Calculated properties

HfZrV2S8 (space group No. 1) was studied in LDA (remark: doubtful: it includes the strain energy of another functional's geometry), where its energy of mixing from HfVS4 and ZrVS4 in the Pc structure equals 0.143 meV/atom.